First-principles data

At the r²SCAN+rVV10 level, rhombohedral silver indium oxide (01-12) covered by trigonal silicon ditelluride (0001) shows a shortest distance across of 3.05 Å and an interface dipole of -0.296 eV.
At the r²SCAN+rVV10 level, bcc potassium(100) covered by bcc sodium(100) shows a work of separation of 0.273 J/m², a shortest distance across of 3.63 Å and a contact potential of 0.471 eV.
At the r²SCAN+rVV10 with HSE06 band edges level, monolayer palladium diselenide on an aluminum(111) electrode (remark: the sheet didn't stay whole; this method failed a lab check: a barrier's change between two contacts, against spectra) shows an electron barrier of 0.870 eV and a hole barrier of 1.37 eV.
At the r²SCAN+rVV10 with HSE06 band edges level, the zirconium trisulfide/tin monosulfide vdW heterojunction (remark: this method failed a lab check: barrier for holes) shows a hole barrier from the lower sheet into the upper of 1.40 eV.